We ran r2SCAN+rVV10 on the reaction [CH3S]* + MoO2Cl2 → Cl* + [CH3S]MoO2Cl at a full inhibitor layer of methanethiol (bound by MeSH + OH* → CH3S* + H2O; 4.5 per nm²) on amorphous Al2O3 with 7.2 OH per nm² (1.11 nm² cell) (remark: an unconfirmed saddle; one patch of a glass that a learned potential made; the slab has a lower form) and found that its length of the reacting Mo–S bond in the transition-state structure is 2.39 Å, its length of the reacting Cl–Al bond in the transition-state structure is 2.31 Å, its length of the reacting Mo–Cl bond in the transition-state structure is 2.65 Å and its length of the reacting S–Al bond in the transition-state structure is 2.87 Å.